First-principles data

crystal; space group; method; bulk modulus [GPa]
monoclinic K2Li3GaO4; P21/c; r2SCAN; 64
Cr3Mn2Ga2; R-3m; r2SCAN; 92
TiVMnFe; P4mm; r2SCAN; 88
CaLa14Al; P4/mmm; r2SCAN; 23
titanite-type CaAlTaO5; -; r2SCAN; 121
Ba5O(PO4)3; P63/m; r2SCAN; 69
hexagonal Zr2ZnN; P63/mmc; r2SCAN; 137
orthorhombic CrRh5; Cmmm; r2SCAN; 241
triclinic InGeTaS5; P-1; r2SCAN; 18
hexagonal BaSr2Ag6; P6/mmm; r2SCAN; 40
trigonal LaPdCrO6; P-31c; r2SCAN; 150
Er4YAl15; R-3m; r2SCAN; 83
Sr3Ga2N4; C2/c; r2SCAN; 98
wurtzite-derived Zn2PN3; -; r2SCAN; 195
trigonal LaZn2Sb2; P-3m1; r2SCAN+rVV10; 61
hexagonal Y3RhIr2Zn3; P-62m; r2SCAN; 118